Simulation summary

hydroxylated (0001) surface of α-Al$_2$O$_3$ at a bridging OH coverage of 15.3 nm⁻², band of the bend of OH bonded to two Al (the highest in wavenumber of 4 such; 6 modes per cell) at the reacting site before the step O-H* + O-MoF5* → (O)2MoF4* + HF (earlier: MoF6 binds at O-H and loses F as HF), cell area 1.4 nm²
functional: GGA-PBEsol
remark: such values missed their lab check in r2SCAN+rVV10
harmonic wavenumber (intensity-weighted mean): 926 cm-1

KAu$_3$Sn$_3$ in Pmmn, relaxed using the r2SCAN functional, a the shortest axis and c the longest
functional: HSE06 + Boltzmann transport with a constant mean free path
remark: the same calculation in r2SCAN missed its lab check
apparent carrier density from the size of the mean Hall coefficient at 295 K: 5.04 ×10²² cm⁻³
Hall mobility at 295 K per nm of mean free path: 0.619 cm²/(V s)